Crystal  System  Functional  Remark  ⟨d_NN⟩ around Mg [Å]  Minimum nearest-neighbour distance of Mg [Å]  Maximum nearest-neighbor (NN) distance d_max of Mg [Å]  Mg offset from the regular lattice position [Å]  Average nearest-neighbor distance of the replaced atom in the undoped crystal [Å]  Mean lattice strain Δa/a on cell relaxation [%]
4H-SiC:Mg (P63mc, [Mg] = 3.0×10²¹ cm⁻³, 6.25% of C sites)  periodic array of neutral dopants, site beside 4 Si (quasi-cubic), at the undoped r2SCAN lattice, site symmetry 1  r²SCAN  not checked against measurements; the structure may be peculiar to so small a cell; another form is close in energy, and other methods may prefer it  2.333  2.208  2.689  1.21  1.887  1.369